| Crystal | Space group | Theory | Volume [Å³ per atom] |
|---|---|---|---|
| NiPt5Cu | Amm2 | DFT (r2SCAN) | 14.2 |